* GdFe2Si2 in I4/mmm, lattice parameters set to LaFe2Si2 values: PBEsol+SOC computed band gap 0.0 eV
* MoHf2C3 in P3m1: r²SCAN (remark: without LO-TO splitting) top optical phonon 692 cm⁻¹
* spinel CdAl2O4 in Fd-3m: GGA-PBEsol (remark: without LO-TO splitting) top optical phonon 760 cm⁻¹
* ThCdNAs in R-3m, +1.5% uniaxial strain parallel to [11-20]: r²SCAN lowest optical phonon at the zone centre (negative if imaginary) 60.16 cm⁻¹